Simulation summary

Calculations on cubic Cr1 Ir1 Mn1 Si1 (F4̄3m, No. 216) with vdW-DF-cx (remark: doubtful) yield a total magnetic moment per atom of 0.5 μB per atom.